Simulation summary

L12 TiPt3 in Pm-3m, #221; r²SCAN; heat of formation -0.92 eV/atom
MoTc2Si in P4/mmm, #123; r²SCAN; heat of formation -0.27 eV/atom
MgNiFeO4 in Imma, #74; r²SCAN+U; heat of formation -1.79 eV/atom
LuPdAl in P-62m, #189; GGA-PBE; heat of formation -0.86 eV/atom
FeVO3 in P63/mmc, #194; r²SCAN+rVV10; heat of formation -2.10 eV/atom
Ba11Ta4V4O31 in R-3m, #166; r²SCAN; heat of formation -3.20 eV/atom
Ca(BF4)F in C2/c, #15; GGA-PBE; heat of formation -3.33 eV/atom
NaPt2AlO6 in Cmcm, #63; r²SCAN+rVV10; heat of formation -1.52 eV/atom
WF3 in R-3, #148; r²SCAN+U; heat of formation -2.40 eV/atom
KCaO6(O2) in Iba2, #45; r²SCAN; heat of formation -0.82 eV/atom
Ba2BiInSe5 in Cmc21, #36; r²SCAN+rVV10; heat of formation -1.45 eV/atom
Sc3ZrSi8 in Pmm2, #25; r²SCAN; heat of formation -0.55 eV/atom
HfAu2 in I4/mmm, #139, no spin; r²SCAN; heat of formation -0.59 eV/atom
Os2TlP2 in I4/mmm, #139; r²SCAN+rVV10; heat of formation -0.08 eV/atom
kesterite-type Cu2ZnSnSe4; r²SCAN; heat of formation -0.47 eV/atom [measured: formation enthalpy -391.91 kJ/mol (298 K, calorimetry from elements)]
Cs3Sb2I6Cl3 in C2/c, #15; HSEsol; heat of formation -1.15 eV/atom
CrBrCl in Cm, #8; r²SCAN+rVV10; heat of formation -1.21 eV/atom
ThScAl in I4/mmm; r²SCAN; heat of formation -0.25 eV/atom
Co2SiSe3 in P21, #4; r²SCAN+rVV10; heat of formation -0.29 eV/atom
Y2RuPtGa2 in Pmn21, #31; GGA-PBE; heat of formation -0.82 eV/atom
LaFe2Co3 in P6/mmm; GGA-PBE; heat of formation -0.05 eV/atom
ZrZnAl in Imma, #74; r²SCAN; heat of formation -0.52 eV/atom
Cs2MgSnTe4 in I-42m; r²SCAN+rVV10; heat of formation -0.95 eV/atom
Cs2NaLuF6 in Fm-3m; GGA-PBE; heat of formation -3.30 eV/atom